Simulation summary

Q: What does DFT-r2SCAN give for Hf3GeO8 (P-43m) (spin polarisation off)?
A: The volume per atom is 10.6 Å^3/atom.

Task: estimate the DFT-r2SCAN result for RbNbO3 (P4mm).
Answer: density 4.64 g cm⁻³ and atomisation energy per atom 5.85 eV per atom

Q: What does DFT-r2SCAN give for Li4Ca3Si2N6 (C2/m)?
A: The ion-clamped dielectric constant (r²SCAN) is 4.59.

Task: estimate the r2SCAN, against HSE06's band edges result for substitutional Fe on the Ga site in Ga7BN8 (Cm).
Answer: donor level below the CBM 2.78 eV, distance of the deepest charge transition level from the closer band edge 0.77 eV and energy of the defect's acceptor level (E_VBM = 0) 2.62 eV

Task: estimate the DFT-r2SCAN result for Mg16NiTi15O48 (R3).
Answer: density 3.97 g cm⁻³, energy above the convex hull of competing phases 33 meV atom⁻¹ and atomisation energy per atom 6.10 eV per atom

Task: estimate the DFT-r2SCAN result for NaSrZnSiC6 (R3m).
Answer: E_form -0.15 eV per atom

Task: estimate the DFT-r2SCAN result for a neutral Si vacancy in V2SiO4 (Pnma) (Si-rich).
Answer: formation energy 1.81 eV

Q: What does r2SCAN+rVV10 give for the (001) surface of Ba4Cu2MgScO5Te2F (P4/nmm)?
A: The ionisation potential from a semi-local functional is 1.35 eV and the semilocal electron affinity χ = E_vac − E_C is -0.07 eV.

Q: What does DFT-r2SCAN give for Y2PdAu (Fm-3m)?
A: The density is 8.98 g cm⁻³, the energy above the convex hull of competing phases is 51 meV atom⁻¹, the atomisation energy per atom is 4.83 eV per atom and the D(E_F) is 0.65 per eV per atom.

Task: estimate the r2SCAN+U result for ZnV3O8 (Ima2).
Answer: bulk modulus B_0 120 GPa

Q: What does r2SCAN+rVV10 give for a neutral Zn vacancy in Mg2Zn16P6Se9 (C222)?
A: The net moment change per monovacancy (ΔM_vac) is 0.00 μB.

Task: estimate the r2SCAN+rVV10 result for the (001) NbTe2Se2 surface (C2/c).
Answer: work function Φ 4.30 eV

Task: estimate the derived from HSE06, and from the study of self-trapping (r2SCAN, with the carrier's self-interaction removed), with any spin-orbit correction result for natisite-type Na2TiGeO5.
Answer: calculated band gap (including any spin-orbit correction) minus the self-trapped hole level depth 3.73 eV

Q: What does r2SCAN+rVV10 give for CsC5 (C2/m)?
A: The magnetic moment per atom is 0.00 μB/atom.

Q: What does DFT-r2SCAN give for Ta3Ru8Sn5 (P4/mmm)?
A: The G is 94 GPa and the Young modulus is 248 GPa.

Task: estimate the DFT-r2SCAN result for Ti3Mo2N6 (R-3m).
Answer: density 6.12 g cm⁻³, energy above the convex hull of competing phases 255 meV atom⁻¹, atomisation energy per atom 6.01 eV per atom and D(E_F) 0.49 per eV per atom